Computed values

[r2SCAN meta-GGA] Ru2B3 (P63/mmc), F substituting for B (6-fold site), 1 in 24: ΔE_sub = 1.9 eV